| Compound | Symmetry | Case | Theory | Remark | Result |
|---|---|---|---|---|---|
| MgSc3Ir2 | P4/mmm | (110) surface, 4.4 Å film | DFT (r2SCAN) | - | nearest-neighbor distance averaged over all atoms 2.685 angstrom; film thickness measured between the outermost atomic centers 2.410 angstrom; minimum atomic pair distance r$_{min}$ 2.604 angstrom |
| Ga$_{5}$NiPdSr | Imm2, No. 44 | (100) surface plane, film thickness 10.0 Å | DFT (r2SCAN) | - | nearest-neighbor distance averaged over all atoms 2.498 angstrom; film thickness measured between the outermost atomic centers 8.682 angstrom; minimum atomic pair distance r$_{min}$ 2.259 angstrom |
| Sn$_{2}$InMg$_{7}$ | I4/mmm, No. 139 | (100) surface plane, film thickness 9.6 Å | DFT (r2SCAN) | - | nearest-neighbor distance averaged over all atoms 2.920 angstrom; film thickness measured between the outermost atomic centers 8.780 angstrom; minimum atomic pair distance r$_{min}$ 2.859 angstrom |
| TaNiGa | P-6m2 | (11-20) surface, 8.2 Å film | DFT (r2SCAN) | - | nearest-neighbor distance averaged over all atoms 2.482 angstrom; film thickness measured between the outermost atomic centers 6.709 angstrom; minimum atomic pair distance r$_{min}$ 2.314 angstrom |
| AlIn$_{4}$P$_{4}$Sb | I$\bar{4}$m2, No. 119 | (100) surface plane, film thickness 6.3 Å | DFT (PBEsol) | - | nearest-neighbor distance averaged over all atoms 2.517 angstrom; film thickness measured between the outermost atomic centers 5.197 angstrom; minimum atomic pair distance r$_{min}$ 2.358 angstrom |
| PdLi$_{2}$Br$_{6}$ | P$\bar{3}$1m, No. 162 | nanosheet, 1-layer slab | HSE06+D3 | - | nearest-neighbor distance averaged over all atoms 2.518 angstrom; out-of-plane distance between the outermost atoms 2.885 angstrom; lattice constant a 6.528 angstrom |
| MgCd3STe3 | P3m1 | (11-20) surface, 6.7 Å film | hybrid DFT (HSE06) | - | nearest-neighbor distance averaged over all atoms 2.652 angstrom; film thickness measured between the outermost atomic centers 5.057 angstrom; minimum atomic pair distance r$_{min}$ 2.391 angstrom |
| Zr$_{2}$Hf$_{3}$C$_{2}$N$_{3}$ | I4mm, No. 107 | (110) surface plane, film thickness 4.6 Å | DFT (r2SCAN) | - | nearest-neighbor distance averaged over all atoms 2.210 angstrom; film thickness measured between the outermost atomic centers 2.382 angstrom; minimum atomic pair distance r$_{min}$ 2.124 angstrom |
| FeNaGe$_{2}$O$_{6}$ pyroxene | - | (001) surface plane, film thickness 10.5 Å | DFT (r2SCAN) | not the ground state | nearest-neighbor distance averaged over all atoms 1.791 angstrom; film thickness measured between the outermost atomic centers 10.51 angstrom; minimum atomic pair distance r$_{min}$ 1.664 angstrom |
| CoSb2F12 | P-1 | sheet, 1 layer | r2SCAN+rVV10 | - | nearest-neighbor distance averaged over all atoms 1.904 angstrom; out-of-plane distance between the outermost atoms 7.333 angstrom; lattice constant a 4.933 angstrom; lattice constant b 5.351 angstrom |
| Ag$_{2}$CaSe$_{2}$ | P$\bar{3}$m1, No. 164 | (11$\bar{2}$0) surface plane, film thickness 6.4 Å | hybrid DFT (HSE06) | - | nearest-neighbor distance averaged over all atoms 2.693 angstrom; film thickness measured between the outermost atomic centers 4.609 angstrom; minimum atomic pair distance r$_{min}$ 2.639 angstrom |
| germanium(II) selenide | R$\bar{3}$m, No. 166 | nanosheet, N = 4 layers | r2SCAN+rVV10 | - | nearest-neighbor distance averaged over all atoms 2.545 angstrom; out-of-plane distance between the outermost atoms 12.37 angstrom; average interlayer spacing 3.677 angstrom |
| SnGaTi$_{4}$ | P$\bar{6}$m2, No. 187 | (11$\bar{2}$0) surface plane, film thickness 4.6 Å | DFT (r2SCAN) | - | nearest-neighbor distance averaged over all atoms 2.731 angstrom; film thickness measured between the outermost atomic centers 3.174 angstrom; minimum atomic pair distance r$_{min}$ 2.694 angstrom |
| Al$_{2}$Ca$_{3}$Ge$_{4}$ | C2/m, No. 12 | (110) surface plane, film thickness 15.4 Å | DFT (r2SCAN) | - | nearest-neighbor distance averaged over all atoms 2.678 angstrom; film thickness measured between the outermost atomic centers 14.25 angstrom; minimum atomic pair distance r$_{min}$ 2.476 angstrom |
| BeGeAs2 | I-42d | (110) surface, 3.8 Å film | hybrid DFT (HSE06) | - | nearest-neighbor distance averaged over all atoms 2.246 angstrom; film thickness measured between the outermost atomic centers 2.377 angstrom; minimum atomic pair distance r$_{min}$ 2.188 angstrom |
| FeMoTi$_{2}$ | P4/mmm, No. 123 | (110) surface plane, film thickness 6.4 Å | DFT (PBEsol) | - | nearest-neighbor distance averaged over all atoms 2.541 angstrom; film thickness measured between the outermost atomic centers 4.428 angstrom; minimum atomic pair distance r$_{min}$ 2.449 angstrom |